Simulation summary

crystal  space group  case  method  lowest zone-centre optic mode frequency (negative when imaginary) [cm-1]
Sc2Sb2S3Te3  C2/m  -  PBE+D3(BJ)  54.25
Hg<sub>10</sub>SSe<sub>8</sub>Te  Cm  -  PET-MAD-S 1.6 (machine-learned potential)  15.62
Ge<sub>4</sub>C  Imma  -  GFN1-xTB (tight binding)  -852.6
TiTa<sub>2</sub>Al<sub>9</sub> intermetallic  Fmmm  (001) plane strained biaxially by +0.5%  DFT (PBEsol)  99.14
BaSrTi2O6  Cm  +2% biaxial strain in the (001) plane  MACE-MPA-0+D3(BJ) (machine-learned potential)  89.66
wurtzite AlN  P6<sub>3</sub>mc  +1% uniaxial strain parallel to [11-20]  DFT-LDA  238.7
Pb2CoSe2Te  P3m1  -  MACE-MPA-0 (machine-learned potential)  29.97
wurtzite SiC  -  (0001) plane strained biaxially by +0.75%  DFT (PBEsol)  253.7